tungsten semicarbide (W2C) in P-31m, trigonal, K dissolved, Δμ_i ≤ 0 and vacancy E_f ≥ 0 as the only bounds on the rich limits, no limits from other compounds / RPBE on r2SCAN geometries (remark: the same calculation in r2SCAN missed its lab check) / activation energy for W-vacancy-mediated diffusion at equilibrium under W-rich conditions, referenced to the most stable site 4.01 eV / equilibrium activation energy for diffusion by the W vacancy mechanism, relative to its most stable site (C-rich limit) 3.96 eV
tungsten silicide (WSi2) in I4/mmm, tetragonal, Fe dissolved, Δμ_i ≤ 0 and vacancy E_f ≥ 0 as the only bounds on the rich limits, no limits from other compounds / PBEsol on r2SCAN geometries (remark: the same calculation in r2SCAN missed its lab check; may not be converged with the cell's size; this route is in doubt) / activation energy for W-vacancy-mediated diffusion at equilibrium under W-rich conditions, referenced to the most stable site 9.78 eV / equilibrium activation energy for diffusion by the W vacancy mechanism, relative to its most stable site (Si-rich limit) 8.44 eV